compound; symmetry; method; result
FeAlO₄ (iron aluminum oxide); #109; r²SCAN+U; "mean Bader charge (Fe) 2.02 e; mean Bader charge (Al) 2.60 e; mean Bader charge (O) -1.16 e"
Y₄CON₂; #139; r2SCAN meta-GGA; "mean Bader charge (Y) 1.93 e; mean Bader charge (C) -2.23 e; mean Bader charge (O) -1.52 e; mean Bader charge (N) -1.98 e"
intermetallic Ag₅Au₄Ga; #2; r2SCAN meta-GGA; "mean Bader charge (Ag) 0.15 e; mean Bader charge (Au) -0.32 e; mean Bader charge (Ga) 0.55 e"
YRh₆P₄ (yttrium rhodium phosphide); #174; r2SCAN meta-GGA; "mean Bader charge (Y) 1.80 e; mean Bader charge (Rh) -0.17 e; mean Bader charge (P) -0.20 e"
TbWC2; Pnma; r2SCAN meta-GGA; "mean Bader charge (Tb) 1.72 e; mean Bader charge (W) 1.61 e; mean Bader charge (C) -1.66 e"
Rb₂CuCl₂F₄; #139; r2SCAN meta-GGA; "mean Bader charge (Rb) 0.91 e; mean Bader charge (Cu) 1.37 e; mean Bader charge (Cl) -0.10 e; mean Bader charge (F) -0.75 e"
Sn₃(P₂O₇)₂; #2; r²SCAN+rVV10; "mean Bader charge (Sn) 1.97 e; mean Bader charge (P) 3.90 e; mean Bader charge (O) -1.54 e"
La₅C₂I₉; #2; r²SCAN+rVV10; "mean Bader charge (La) 1.77 e; mean Bader charge (C) -1.33 e; mean Bader charge (I) -0.68 e"